Simulation summary

r2SCAN+rVV10 run on Fm-3m ErSb(100) on Pm-3m RuAl(110) finished: interfacial work of separation = 2.52 J m-2, shortest interatomic distance across the interface = 2.59 angstrom, junction contact potential = -0.75 eV
dielectric-dependent PBE0 run on 4H-SiC channel with a Sc2Ti2O7 dielectric (remark: a learned potential made the glass) finished: calculated E_g,ins = 5.086 eV
r2SCAN run on Mo2B on O-terminated diamond(110) finished: interfacial energy γ = -1.03 J m-2
r2SCAN+rVV10 with HSE06 band edges run on MgSc2S4(110) [Fd-3m]/ZrO2(110) [Pca2_1] heterointerface finished: valence-band offset (MgSc2S4 minus ZrO2) = 2.33 eV, conduction-band offset (MgSc2S4 minus ZrO2) = -0.56 eV
HSE06 run on I-42d MgSiAs2(110) on I-42d CdSiAs2(110) (remark: not checked against measurements) finished: valence-band offset (MgSiAs2 minus CdSiAs2) = -0.35 eV, conduction-band offset (MgSiAs2 minus CdSiAs2) = -0.06 eV
r2SCAN+rVV10 run on AlP(100) [F-43m]/ZnGeP2(100) [I-42d] heterointerface, lattice match 3 (remark: not checked against measurements) finished: valence-band offset (AlP minus ZnGeP2) = -0.68 eV, conduction-band offset (AlP minus ZnGeP2) = -0.20 eV
HSE06+SOC run on GaSb/Ga0.4375Al0.5625Sb heterojunction on GaSb(001) finished: conduction-band offset (Ga0.4375Al0.5625Sb minus GaSb) = 0.392 eV, valence-band offset (GaSb minus Ga0.4375Al0.5625Sb) = 0.251 eV, calculated band gap E_g of GaSb = 0.589 eV, calculated band gap E_g of Ga0.4375Al0.5625Sb = 1.232 eV
HSE06 run on Ge(110) [Fd-3m]/AlInP2(100) [P-4m2] [zincblende (110)] heterointerface (remark: not checked against measurements) finished: valence-band offset (Ge minus AlInP2) = 1.28 eV, conduction-band offset (Ge minus AlInP2) = -0.19 eV